According to harmonic transition-state theory on optB88-vdW//rev-vdW-DF2, the reaction SiCl3F* → SiCl3* + F* on Mo/Si-terminated tetragonal MoSi2(110) (remark: the same calculation in rev-vdW-DF2 missed its lab check on barriers; only an estimate, as no saddle converged) has a log10 of the forward rate constant in s⁻¹ (200 °C) of 2.8, a log10 of the forward rate constant in s⁻¹ (300 °C) of 4.5, a log10 of the forward rate constant in s⁻¹ (400 °C) of 5.8, a log10 of the backward rate constant in s⁻¹ (300 °C, per site at unit coverages) of 7.6 and a log10 of the reaction probability per collision from the gas (300 °C) of 0.0.

According to r2SCAN ΔSCF on r2SCAN+rVV10 geometries, a surface O atom (bonded to 3 Hf, and to Si of the adsorbate; 0.9 Å below the adsorbate-free surface's top heavy atom) beside reacted Si2Cl6 (split into Cl5Si2 (on Hf and O) and Cl (on Hf)) on monoclinic HfO2(-111) hydroxylated to 2.3 bridged and 2.3 terminal OH groups/nm² (areal coverage of 0.76 per square nanometer) (remark: its lab check passed, but had no case like this; other products may be lower) has a core-level O 1s binding energy (from the vacuum level of the adsorbate-free surface, calibrated to one measured line) of 535.97 eV, a core-level O 1s binding-energy shift (relative to the substrate's own line) of 0.76 eV, an initial-state part of the O 1s shift (relative to the substrate's own line) of 0.66 eV and a final-state (screening) part of the O 1s shift (relative to the substrate's own line) of 0.10 eV.

According to rev-vdW-DF2, W(CO)4 adsorbed on Si-terminated tetragonal WSi2(112) (remark: this method missed its lab check) has a formation energy (against W(s), CH4(g), H2O(g) and H2(g)) of 6.12 eV.

According to HSE06 on r2SCAN geometries, an O atom (bonded to 2 Ga and 1 Zn at 1.82 to 2.00 Å) in low-density a-InGaZnO4 (ρ = 4.75 g/cm³) (pristine structure from quench run 7) (remark: such values missed their lab check; a learned potential made the glass; the sign means little, as η is near 1) has a quadrupole coupling C_Q of ¹⁷O of -4.59 MHz.

At the scalar-relativistic r2SCAN level, a free pair of neutral nickel and mercury atoms (head-on impact, CM-frame energies, lowest electronic state obtained) (remark: not checked against measurements) shows a distance of closest approach (at 1000 eV) of 0.661 Å and a distance of closest approach (at 3000 eV) of 0.4857 Å.

According to CCSD(T)//PBE0-D3(BJ), the gas-phase reaction Al(N(CH3)2)2F → AlH(N(CH3)2)F + CH3NCH2 (remark: not checked against measurements) has a reaction enthalpy at 298 K of 162.0 kJ/mol.

At the r2SCAN-D4//ωB97X-D3(BJ) level, the gas-phase dissociative electron attachment e⁻ + mmp → CH3OCH2C(O)CH3 + CH3⁻ (parent molecule: 1-methoxy-2-methyl-2-propoxyl radical) (remark: not checked against measurements) shows a thermochemical threshold energy at 0 K of 0.38 eV.

At the r2SCAN+rVV10 level, the reaction Si-N + NH3 → Si-NH2 + H-N of one molecule with one Si-N bond in a-Si2N2O (reaction at one 1.87 Å bond selected for a low product state, where the attacked Si has 1 O and 3 N ligands and the departing N binds 3 Si at 89° and 153° to that bond) (remark: this method missed its lab check on reaction energies; a learned potential made the glass) shows a reaction energy (from the free gas and the empty glass, negative if favourable) of -1.15 eV.